Simulation summary

formula	symmetry	system	theory	remark	result
NH$_4$⁺-assisted Si–O cleavage by aqueous HF$_2$⁻ in the Si(OSiH$_3$)$_3$-OH model of SiO$_2$	-	associative reaction path, 1 M etchant as a preformed complex, 3 added explicit waters	B3LYP-D4/C-PCM	this method missed its lab check	ΔG(lower → upper point) at T = 25 °C using the barrier-determining pair from ωB97M-V 58.4 kJ mol⁻¹
substitutional H on the N site at the 180° domain wall lying in the (10$\bar{1}$0) plane of wurtzite AlN	-	zigzag IDB*, defect charge +2 e, 1 defect/93 Å² of domain wall	r2SCAN+rVV10	-	distance from H to its nearest bonded neighbor at the lowest-energy domain-wall site 1.97 Å; H Bader charge at the energetically favored wall site -0.88 e; shortest bond length of H in the energetically favoured domain 2.00 Å; Bader partial charge of the hydrogen atom in its preferred domain -0.88 e
SiZr	Cmcm	0.2 at.% Si-rich	r2SCAN + dilute-defect thermodynamics	this method missed its lab check on diffusion in compounds; a lower path may exist	Q$_{eff}$ for Zr interstitial-mediated diffusion, ∥ b, 300 °C (E$_f$ + E$_m$) 11.40 eV
Si$_2$Ti	Cmcm	0.2 at.% Si-rich	PBEsol + dilute-defect thermodynamics	the same calculation in r2SCAN missed its lab check on diffusion in compounds	effective diffusion activation energy along [100] at 300 °C, Si vacancy mechanism, sum of formation and migration energies 2.25 eV; total effective diffusion barrier (formation + migration) for Si_i along [100] at 300 °C 4.70 eV
otherwise adsorbate-free GaN(11$\bar{2}$0) surface	-	reaction NH2* → NH* + H* (decomposition of an adsorbed fragment; the group's H moves to a surface N atom that is three or more bonds from its site, and its N atom bonds to a surface Ga atom that is two bonds from its site) at two bonded surface atoms (Ga-NH2 and N-H), surface supercell of 1.14 nm²	transition-state theory on RPBE//r2SCAN+rVV10	r2SCAN+rVV10 missed its lab check on barriers	log k (base 10, s⁻¹), 700 °C 4.2; log k (base 10, s⁻¹), 900 °C 5.7; log k (base 10, s⁻¹), 1100 °C 6.7
Si$_{32}$C$_{16}$O$_{48}$H$_{32}$ supercell representing OSG (SiCOH) with one CH$_2$ bridge per three oxygen bridges	-	reaction Si-O + NH3 → Si-NH2 + H-O of one molecule with one Si-O bond, transition state for attack on a representative 1.62 Å Si–O bond, attacked Si coordinated by 4 O, leaving O by 2 Si at 144° to that bond	r2SCAN+rVV10	the glass is a bond-switching model	atoms-in-molecules (AIM) charge on the Si undergoing attack 3.24 e; Bader charge of the leaving oxygen -1.52 e; Bader charge on the N atom of the molecule -1.53 e; Bader effective charge of the H atom that undergoes transfer 0.63 e
amorphous InGaZnO4 (cooled at 3 K/ps)	-	Ga atom (bonded to 5 O; 3.72 Å from the defect) at interstitial H (charge -1; as H on metal; nearest metals Zn at 1.8 Å, In at 1.9 Å, Zn at 2.5 Å, In at 3.4 Å and Zn at 3.5 Å)	HSE06 on r2SCAN geometries	such values missed their lab check; a learned potential made the glass; usually not the lowest form at this charge; includes a lasting rearrangement of the glass	C_Q(⁷¹Ga) 25.8 MHz
2H-WSe2	P63/mmc	Si on Se's site	DD-RSH-CAM	-	acceptor ionization energy (0/-) 0.59 eV; (0/-) acceptor level below the conduction band 0.92 eV
polar orthorhombic (Pca21) HfO2 with La on 6.25% of the cation sites, Ce on 3.12% of the cation sites and compensating vacancies on 1.56% of the O sites	-	stress-free, one quasi-random Hf29La2CeO63 cell	r2SCAN+rVV10	-	O effective coordination number 3.3; mean O bond length 2.139 Å
isolated system of one neutral germanium atom and one neutral platinum atom	-	lowest-lying state found, unrestricted orbitals	scalar-relativistic r2SCAN	-	net unpaired electron count at an internuclear distance of 0.35 Å 2; net unpaired electron count at an internuclear distance of 0.4 Å 2; net unpaired electron count at an internuclear distance of 0.45 Å 2; net unpaired electron count at an internuclear distance of 0.5 Å 2; net unpaired electron count at an internuclear distance of 0.6 Å 2; net unpaired electron count at an internuclear distance of 0.7 Å 2
gas-phase reaction Zr(N(CH3)2)4 → Zr(CH3NCH2)(N(CH3)2)2 + HN(CH3)2	-	-	r2SCAN-D4//PBE0-D3(BJ)	the same calculation in ωB97M-V missed its lab check on main-group barriers; the saddle lies below the separated products	activation enthalpy of an individual reaction step at 298 K 138.4 kJ mol⁻¹
HfCl$_4$ on unpassivated GaSb(110)	-	molecular adsorption, coverage 0.63 nm⁻²	r2SCAN+rVV10 in VASP	this method missed its lab check	ΔE$_{ads}$ (negative means binding) -1.00 eV
polar orthorhombic (Pca21) HfO2 with Ce on 6.25% of the cation sites	-	(001) film at +1% biaxial strain, one quasi-random Hf30Ce2O64 cell	r2SCAN+rVV10	not checked against measurements	mean static relative permittivity at constant strain 23.2; out-of-plane static relative permittivity of the film, strain-clamped 23.6; one third of the trace of the optical dielectric tensor 4.88; static dielectric constant along the long a axis at fixed strain 20.4; strain-clamped static dielectric constant ε$_{bb}$ 25.5; static dielectric tensor component ε$_{33}$ at fixed strain, with 3 along the polar axis c 23.6
TiN (100), bare	-	bis(ethylcyclopentadienyl)ruthenium adsorbed on a full inhibitor layer of butanethiol (bound by BuSH → C4H9S* + ½ H2; 5.6 per nm²), supercell area of 1.78 nm²	transition-state theory on optB88-vdW//r2SCAN+rVV10	not checked against measurements; its electronic state is in doubt; the reference layer relaxed to a lower form; with estimated vibrations	log10(k$_{des}$/s⁻¹) for molecular desorption at 150 °C 12.2
Re at the Σ13 symmetric tilt grain boundary of bcc Mo with boundary plane (510) and tilt axis [001]	-	solute on the roomiest Mo site, 0.76 nm² of boundary per solute atom	DFT-r2SCAN	this method missed its lab check	segregation energy relative to a substitutional site in bulk Mo (negative = favorable segregation) 0.20 eV
Al$_2$Cu	I4/mcm	freestanding [100]-oriented nanowire, 0.43 nm in diameter,, 6 atoms/cell, cell formula Al$_4$Cu$_2$, 300 K, I ∥ wire axis	DFT-r2SCAN	not checked against measurements; partly reconstructed from the ideal cut	ballistic conductance 2.01 G₀; area-normalized ballistic conductance 1.08 ×10¹⁵ S/m²; per-area ballistic conductance ratio (G/A)/(G/A)_bulk 1.17; CRTA conductivity divided by the bulk value at identical τ 1.04
thermal atomic layer deposition of WSi$_2$ from WCl$_5$, followed by SiH$_4$ and then H$_2$, on the Si-terminated (112) surface of tetragonal WSi$_2$	-	doses: 10 Pa for 2 s then 100 Pa for 10 s then 100 Pa for 10 s, with 5 s purges	a mean-field microkinetic model on r2SCAN+rVV10//rev-vdW-DF2 (worse than guessing on published processes)	this model missed its lab check; some by-products' volatility is assumed; saturation is unsure, as dense layers rebuild the surface; no growth of WSi2, with solid WCl2 favoured; that may be false, as this functional puts deposition too far uphill	net number of Si atoms deposited per unit area per cycle at 200 °C 0.00 atoms/nm²; net number of W atoms deposited per unit area per cycle at 200 °C 0.00 atoms/nm²
SiOCH, modeled as methylated amorphous SiO$_2$ with 2.8 Si-CH$_3$ and 1.4 OH per nm²	-	reaction triazole → C2H2N3* + H* (by N-H scission, opening one of the surface's Si-O bonds; triazole = 1,2,4-triazole), supercell area of 1.45 nm²	r2SCAN+rVV10	one patch of a glass that a learned potential made; the slab may have a lower form	d$_{TS}$(H–O) of the bond formed in the reaction 1.24 Å; d$_{TS}$(N–Si) of the bond formed in the reaction 1.91 Å; N–H separation at the saddle point for the bond that breaks 1.21 Å; O–Si separation at the saddle point for the bond that breaks 2.08 Å; lower bound on the imaginary frequency of the transition state 615 1/cm
the gas-phase reaction MoBr4 + H2 → MoHBr3 + HBr	-	-	transition-state theory on PBE0-D3(BJ)//ωB97M-V	not checked against measurements; the saddle lies below the separated products; oxidative addition wasn't searched	decadic logarithm of the rate per molecule (s⁻¹) at T = 200 °C with 100 Pa of the co-reactant -7.1; decadic logarithm of the rate per molecule (s⁻¹) at T = 300 °C with 100 Pa of the co-reactant -5.0; decadic logarithm of the rate per molecule (s⁻¹) at T = 400 °C with 100 Pa of the co-reactant -3.5
the a fault with a vector of about [0.65 -0.65 0.5], which began as the antiphase boundary on (1 1 0) with displacement vector 1/2[1 -1 1] in CsCl-type OsAl	-	-	LAK + Landauer transport	the same calculation in r2SCAN missed its lab check on pure metals' clean boundaries; it slid to another displacement vector as it relaxed	specific resistance 1.55 fΩ m²; mean electron reflectivity 67.5 %; Landauer conductance per unit cross-sectional area 0.4362 ×10¹⁵ S/m²
Al-substituted rutile TiO$_2$ (16-f.u. supercell, 2 Al_Ti, 1 oxygen vacancy)	-	lowest arrangement found, (101) film strained 50% of the way to the lattice of MoO2, space group P1	DFT-PBEsol	not checked against measurements; the rutile cell can't hold a distortion that may lower it; for one orientation of the dopants	calculated band gap 2.1 eV
H-transfer step from adsorbed CHCHCHCCHCHC to the Rh(211) surface, CHCHCHCCHCHC* → CCHCHCCHCHC* + H*	-	-	rev-vdW-DF2	this method missed its lab check	E$_{TS}$ − E$_{IS}$, with the adsorbed reactant as initial state 0.12 eV
the second intermediate in the aqueous cleavage of the Si-O bond of SiF3-OSiF3 (a cluster model of SiO2) by HF2⁻	-	3 further explicit waters, etchant at 1 mol/L, associative path; at this point: adduct	B3LYP-D4/C-PCM	-	Si–O(leaving group) distance 1.752 Å
gas-phase ion-pair formation e⁻ + HNsBu2 → CH3CH2CHNHCH(CH3)CH2CH3⁺ + CH3⁻ + e⁻	-	parent molecule: di-sec-butylamine	PBE0-D3(BJ)//ωB97X-D3(BJ)	not checked against measurements	thermochemical threshold E$_{th}$(0 K) 8.34 eV
hydrogen-covered silicon (001)-2×1 surface with its in-plane lattice parameter changed by −3.0%	-	reaction Ge2H6(g) + H* → GeH3* + GeH4(g) (exchange with a surface group; the two bonds swap partners) at a surface Si atom, surface supercell of 2.22 nm²	transition-state theory on ωB97M-V//r2SCAN+rVV10	not checked against measurements; a lower path may exist	log10(k/s⁻¹) from the adsorbed state at 800 °C -1.1; log10(k/s⁻¹) from the adsorbed state at 1000 °C 1.2
N on O's site in amorphous In-Ga oxide (In:Ga = 1:2)	-	at an O site originally bonded to Ga at 1.84 Å, Ga at 1.88 Å, In at 2.17 Å	DFT-HSE06	a learned potential made the glass; not checked against measurements, and a related check on crystals missed; a single hole may be bound too weakly; one site in one model; includes a lasting rearrangement of the glass	effective electron correlation energy (U) -0.12 eV
gaseous TaCl2Br	-	name: bromodichlorotantalum	PBE0-D3(BJ)//ωB97X-D3(BJ)	not checked against measurements	E(neutral) − E(anion) at the anion's equilibrium geometry 1.86 eV
the aqueous cleavage of the Si-N bond of SiH(OH)2-NHSiH3 (a cluster model of silicon nitride) by H3PO4	-	3 further explicit waters, etchant at 1 mol/L, associative path	ωB97M-V/SMD//B3LYP-D4	this method missed its lab check; ωB97M-V's Si-N barriers are far below those from measured etch rates	free energy of activation ΔG$_{act}$ (25 °C, max. rise from reactants or any prior minimum) 42.7 kJ mol⁻¹; log10 of the Eyring rate constant per bond (s⁻¹) at 25 °C and 1 M etchant 5.3; decimal logarithm of the second-order Eyring rate coefficient per bond in dm³ mol⁻¹ s⁻¹ at 25 °C and infinite dilution 5.3
amorphous ternary oxide containing indium and zinc in a mole ratio of 1 to 1	-	In atom (bonded to 6 O at 2.12 to 2.62 Å), melt-quench model no. 3, without defects	LAK on r2SCAN geometries	such values missed their lab check, which had only other elements; a learned potential made the glass	¹¹⁵In C_Q -220 MHz
gas-phase reaction HfCp2Cl2 + Si(OH)(CH3)(OSiH3)2 → Hf(OSi(CH3)(OSiH3)2)Cp2Cl + HCl	-	second reactant: a molecular model of a silanol beside a methyl; surface modeled: a low-k organosilicate	transition-state theory with Eckart tunneling on PBE0-D3(BJ)//ωB97X-D3(BJ)	not checked against measurements; overstated, as the saddle lies below the reactants	log₁₀ of the rate coefficient in cm³ molecule⁻¹ s⁻¹ at 100 °C in the high-pressure limit -16.5; log₁₀ of the rate coefficient in cm³ molecule⁻¹ s⁻¹ at 200 °C in the high-pressure limit -16.8; log₁₀ of the rate coefficient in cm³ molecule⁻¹ s⁻¹ at 300 °C in the high-pressure limit -17.0; log₁₀ of the rate coefficient in cm³ molecule⁻¹ s⁻¹ at 400 °C in the high-pressure limit -17.1
amorphous multicomponent oxide with In, Ga and Zn cations in a mole ratio of 1:1:2	-	Zn atom (bonded to 3 O; to 4 O without the defect; 1.65 Å from the defect) at an O vacancy (charge 0; the missing O was bonded to 1 Ga and 2 Zn; nearest metals Ga at 1.5 Å, Zn at 1.6 Å, Zn at 1.7 Å, Zn at 3.2 Å and Ga at 3.3 Å)	DFT-r2SCAN	not checked against measurements; a learned potential made the glass; with the core hole its sign may differ	initial-state Zn 1s core-level binding energy shift relative to the Zn average in the defect-free film 0.70 eV; initial-state zinc 1s core-electron binding energy minus that of the same atom without the defect 0.93 eV
Sc(Me-amd) adsorbed on Sc/Si-terminated ScSi(010) (axes c < a < b)	-	Me-amd: N,N'-dimethylacetamidinate	rev-vdW-DF2	the program warned about an electronic state	adsorbate net charge from Bader charge analysis -0.48 e; adsorbate-induced work function change, one adsorbate per 1.16 nm² 0.03 eV; highest harmonic wavenumber of the adsorbate 3036 1/cm